Computed values

polar orthorhombic (Pca21) HfO2 with Co on 3.12% of the cation sites and compensating vacancies on 1.56% of the O sites, stress-free, one quasi-random Hf31CoO63 cell, uniform polarization reversal with the polar and spacer layers swapping roles
functional: DFT-LDA
remark: not checked against measurements
E_reversed − E_initial (dopants fixed in place): 20.9 meV per formula unit
Ps along c (ΔP/2): 54.1 μC/cm²

polar orthorhombic (Pca21) Hf₀.₅Zr₀.₅O₂ with Sc on 6.25% of the cation sites and Ta on 6.25% of the cation sites, mechanically free, single SQS configuration Hf₁₄Zr₁₄Sc₂Ta₂O₆₄, uniform polarization flip, spacer layers turn polar and polar layers turn into spacers
functional: GGA-PBEsol
remark: not checked against measurements
E_reversed − E_initial (dopants fixed in place): 0.8 meV per formula unit
Ps along c (ΔP/2): 54.6 μC/cm²